Computed values

near-interface Ge vacancy in a pseudomorphic Si0.75Ge0.25/Si(001) heterostructure, 7.6 Å into Si0.75Ge0.25 from interface no. 1, site having 2 Ge and 2 Si atoms as bonding partners | HISS (remark: one site in one model; the same calculation in HSE06 missed its lab check) | effective correlation energy U (charge +1): 0.20 eV | effective correlation energy U (charge 0): 0.50 eV
adsorbed AlCl on the (111) surface of nickel, 0.85 nm² of surface per periodic cell | rev-vdW-DF2 (remark: not checked against measurements) | mean adsorption energy per adsorbate (negative if bound) (1.2 per nm²): -2.95 eV | mean adsorption energy per adsorbate (negative if bound) (3.5 per nm²): -3.04 eV | mean adsorption energy per adsorbate (negative if bound) (4.7 per nm²): -3.05 eV | mean adsorption energy per adsorbate (negative if bound) (5.9 per nm²): -3.06 eV | mean adsorption energy per adsorbate (negative if bound) (7.1 per nm²): -3.08 eV | mean adsorption energy per adsorbate (negative if bound) (8.3 per nm²): -3.03 eV